Computed values

According to AM05, a nickel substitutional on iron (NiFe) in hexagonal intermetallic BaFe2Al9 [P6/mmm] (1 out of 4) (remark: doubtful: it includes the strain energy of another functional's geometry) has a substitution energy of -0.76 eV.
At the LDA level, a 2D sheet of monoclinic niobium oxydiiodide [C2] (1-layer slab) (remark: doubtful) shows an ionization energy of 5.16 eV.
According to r2SCAN, cubic nickel ruthenium silicide (NiRu3Si8) [Pm-3m] has a theoretical band gap of 0.00 eV.
At the LDA level, a (010) slab of titanium monosilicide (≈10 Å thick, Ti → Mo substitution at the outermost Ti sites) shows a work function of 4.57 eV.